Calculated properties

DFT (PBEsol) gives the zinc rhenium sulfide ZnReS4 (space group #10) a shortest distance from Re to its first shell of neighbours of 2.327 Å and a longest distance from Re to its first shell of neighbours of 2.362 Å. DFT (PBE) predicts that WReO6 (space group P4/mmm) (at 12 GPa) (remark: doubtful) has a shortest distance from Re to its first shell of neighbours of 1.860 Å.